## triclinic CsCoRuF6 (P-1, triclinic)
r²SCAN+U shifted to the HSE06 gap results
refractive index n at 18° from [100] (λ = 589 nm): 1.61
n(589 nm) at 57° from c: 1.61
principal refractive index at 589 nm (59° from b): 1.65